Calculated properties

1. W2NiB2 (space group Immm), interstitial H: r2SCAN interstitial hydrogen binding energy -1.34 eV, volume change on inserting one H atom 2.7 Å³, change in total cell magnetisation on addition of one hydrogen atom 0.00 Bohr magnetons
2. Mn5Ge3 (space group No. 193), H at an interstitial site: r2SCAN interstitial hydrogen binding energy -0.05 eV, volume change on inserting one H atom 1.9 Å³, change in total cell magnetisation on addition of one hydrogen atom 0.14 Bohr magnetons, net moment loss −ΔM on addition of one H atom -0.14 Bohr magnetons
3. TaWC2 (space group No. 194), H at an interstitial site: r2SCAN interstitial hydrogen binding energy -1.92 eV, volume change on inserting one H atom 2.5 Å³, change in total cell magnetisation on addition of one hydrogen atom 0.00 Bohr magnetons
4. WNiB (space group No. 12), H at an interstitial site: r2SCAN interstitial hydrogen binding energy -0.56 eV, volume change on inserting one H atom 2.9 Å³, change in total cell magnetisation on addition of one hydrogen atom 0.00 Bohr magnetons
5. AlB2-type VB2 (space group P6/mmm), interstitial H: revTPSS (remark: in a cell of 18 atoms) interstitial hydrogen binding energy -2.22 eV, volume change on inserting one H atom 2.5 Å³
6. Zr2CN (space group No. 166), H at an interstitial site: r2SCAN interstitial hydrogen binding energy -1.31 eV, volume change on inserting one H atom 2.5 Å³, change in total cell magnetisation on addition of one hydrogen atom 0.00 Bohr magnetons
7. ScMg3 (space group I-43m), interstitial H: r2SCAN (remark: in a cell of 16 atoms) interstitial hydrogen binding energy 1.09 eV, volume change on inserting one H atom 1.2 Å³
8. AcB6 (space group No. 221), H at an interstitial site: PBEsol interstitial hydrogen binding energy -1.46 eV, volume change on inserting one H atom 2.8 Å³, change in total cell magnetisation on addition of one hydrogen atom 0.00 Bohr magnetons